Formula & Space group & System & Functional & Remark & Result \\
\hline
magnesium oxide (MgO) & Fm-3m & carbon at the magnesium position, charge state +2, off-center C, free-carrier scattering neglected, defect concentration 1×10²⁰ cm⁻³ & HSE06 (partly with r2SCAN force constants) + T-matrix and Boltzmann transport & the same calculation in r2SCAN missed its lab check on dopants that give free carriers; the defect's scattering is probably a little low & average inverse relaxation time for phonon-defect scattering at 2 THz (force-constant change ΔK only) 4.4 ns⁻¹; average inverse relaxation time for phonon-defect scattering at 3 THz (force-constant change ΔK only) 19 ns⁻¹; average inverse relaxation time for phonon-defect scattering at 4 THz (force-constant change ΔK only) 57 ns⁻¹; average inverse relaxation time for phonon-defect scattering at 6 THz (force-constant change ΔK only) 220 ns⁻¹; average inverse relaxation time for phonon-defect scattering at 8 THz (force-constant change ΔK only) 260 ns⁻¹; average inverse relaxation time for phonon-defect scattering at 12 THz (force-constant change ΔK only) 280 ns⁻¹ \\
I⁻ production by DEA to gas-phase PtI$_3$ with PtI$_2$ as the neutral fragment & - & - & B2GP-PLYP-D3(BJ)//ωB97X-D3(BJ) & not checked against measurements & thermochemical onset at 0 K -1.26 eV \\